Computed values

BaRh₂GaAs (barium rhodium gallium arsenide) [No. 107], biaxial ε∥ = -0.5%, (100) plane by HSE → density of states within about 0.2 eV of the Fermi level 0.203 states/eV per atom, energy relative to the unstrained cell 0.441 meV/atom, mean in-plane stress, positive in tension -0.654 GPa
GaY₄N₅ (gallium yttrium nitride) [No. 44] by mBEEF → hole mass (harmonic mean over directions) 2.454 m_e
cubic Hf₃N₄, uniaxial strain ε = -3% along [110] by PET-MAD-S 1.6 (machine-learned potential) → lowest optical phonon at the zone centre (negative if imaginary) 83.90 cm⁻¹
CsSbO₂ [No. 15] by r²SCAN → shear modulus (Hill average) 12.83 GPa, Young's modulus (Hill average) 32.89 GPa, Poisson's ratio (Hill average) 0.282, longitudinal speed of sound in a polycrystal 2.923 km/s, transverse speed of sound in a polycrystal 1.611 km/s
Ga₅PAsSb₃ [No. 160], +1.6% biaxial (10-10) strain at constant perpendicular cell length by PET-OMAD-S (machine-learned potential) → lowest optical phonon at the zone centre (negative if imaginary) 34.40 cm⁻¹
Mg2YPd3 [P4/mmm] by r²SCAN → computed band gap 0.00 eV
corundum-type Ga₂O₃, uniaxial strain ε = +4.5% along [1-100] by HSE → computed smallest direct gap 4.492 eV [experiment: unstrained Ga2O3 (corundum, R-3c): smallest direct gap 5.32 eV]
AgZn2GaSe4 [I-42m], +2.4% uniaxial strain along [110], other dimensions held by r²SCAN → lowest optical phonon at the zone centre (negative if imaginary) 47.34 cm⁻¹
V-Nb compound VNb₂ [No. 164] by PET-OMat-S (machine-learned potential) → elastic constant C11 177.2 GPa, elastic constant C12 167.1 GPa, elastic constant C13 152.1 GPa, elastic constant C33 194.7 GPa, elastic constant C44 24.53 GPa
chalcopyrite InCuS₂ by AM05 → computed band gap 0.21 eV [experiment: band gap 1.5 eV (chalcopyrite, 298 K)]
V₄AlSnC₂ (vanadium aluminum tin carbide) [No. 187] by GGA-PBEsol → bulk modulus 178 GPa
Cu₂InGaO₄ (copper indium gallium oxide) [No. 58] by GGA-PBEsol → elastic Debye temperature 397.6 K
Sr₃Ga₂As₄ (strontium gallium arsenide) [No. 15] by r²SCAN → formation energy -1.06 eV per atom
PdF₄ (palladium fluoride) [No. 43], biaxial ε∥ = +2.4%, (001) plane by optB88-vdW → energy relative to the unstrained cell 4.457 meV/atom, mean in-plane stress, positive in tension 2.372 GPa
TlCaSbI₄Br₂ [No. 5] by r²SCAN → formation energy -1.20 eV per atom
Hf5Al [Cmmm] by HSE → formation energy -0.09 eV per atom
Zn2Pb2Bi3As [C2] by HSE → lowest optical phonon at the zone centre (negative if imaginary) 29.22 cm⁻¹
Mg-Pt-Ni compound MgPt₂Ni [No. 12] by r²SCAN+rVV10 → net magnetic moment 0.27 μB per atom
Ta-Rh-Ga compound TaRh₂Ga [No. 123] by GGA-PBEsol (remark: without LO-TO splitting) → highest zone-center phonon frequency 223 cm⁻¹
InHgPSe [No. 160] by r²SCAN → highest zone-centre vibration of the computed cell 336.2 cm⁻¹
CdHg₄Te₅ (cadmium mercury telluride) [No. 119] by r²SCAN (remark: doubtful: two programs disagree under PBEsol) → mean lattice thermal conductivity at 300 K 0.771 W/(m K), lattice thermal conductivity across the c axis at 300 K 0.812 W/(m K), mean lattice thermal conductivity at 300 K with a single isotope of each element 0.772 W/(m K)
SrBiF₅ (strontium bismuth fluoride) [No. 15] by SOGGA → hole mass (harmonic mean over directions) 2.209 m_e
double perovskite InNaCs₂Br₆ by MACE-MPA-0 (machine-learned potential) → volume 36.9 Å³ per atom
Ca-Ag compound Ca₄Ag [No. 87] by LDA (remark: without LO-TO splitting) → highest zone-center phonon frequency 180 cm⁻¹